{"compound": "Ga3Al3N4As2", "space_group": "P3m1, trigonal", "method": "GGA-PBEsol", "electronic density of states near the Fermi level (within about 0.4 eV) [states/eV per atom]": 0.150}
{"compound": "YCu4Ga6", "space_group": "P-6m2, hexagonal", "system": "silicon on the gallium site (Si_Ga) (12-fold site), doped with 8.33% silicon", "method": "GGA-PBEsol", "electronic density of states near the Fermi level (within about 0.4 eV) [states/eV per atom]": 0.308}
{"compound": "AuCr4GaS8", "space_group": "F-43m, cubic", "system": "zinc on the gold site (Zn_Au), site fraction 1/4", "method": "GGA-PBEsol", "remark": "not the ground state", "electronic density of states near the Fermi level (within about 0.4 eV) [states/eV per atom]": 0.130, "net spin magnetic moment per cell [Bohr magnetons]": 47, "maximum local spin moment [Bohr magnetons]": 2.711}
{"compound": "C15 TiCo2", "space_group": "Fd-3m, cubic", "method": "GGA-PBEsol", "electronic density of states near the Fermi level (within about 0.4 eV) [states/eV per atom]": 1.393}
{"compound": "ordered WTe1.75S0.25", "space_group": "Pm, monoclinic", "method": "vdW-DF2", "electronic density of states near the Fermi level (within about 0.4 eV) [states/eV per atom]": 0.275}
{"compound": "Y3Zr3TaN8", "space_group": "R-3m", "system": "neutral Zr vacancy, 30-atom cell", "method": "HSE", "electronic density of states near the Fermi level (within about 0.4 eV) [states/eV per atom]": 0.036}
{"compound": "Au7AgIn2Sn2", "space_group": "C2/m", "system": "Bi substituting for Sn, 1 in 4", "method": "HSE12", "remark": "doubtful", "electronic density of states near the Fermi level (within about 0.4 eV) [states/eV per atom]": 0.272}
{"compound": "LaPd4In2", "space_group": "I4/mmm", "method": "GGA-PBEsol", "electronic density of states near the Fermi level (within about 0.4 eV) [states/eV per atom]": 0.431}